{"formula": "TiCo2NiSi2", "sg": "Pmn2_1", "xc": "PBEsol", "formation energy per atom [eV atom⁻¹]": -0.68}
{"formula": "ZrS2", "case": "sheet", "xc": "HSEsol", "electron affinity χ [eV]": 5.12}
{"formula": "BaAlSn", "sg": "P-6m2", "case": "on the lattice of BaAlGe", "xc": "PBEsol", "bulk modulus [GPa]": 73}
{"formula": "MgHg3Ge2Se8", "sg": "C2", "case": "-0.8% biaxial strain in the (001) plane", "xc": "PBE", "longest Mg–neighbour distance in the first coordination sphere [Å]": 2.618, "strain perpendicular to the (001) plane [%]": 0.353}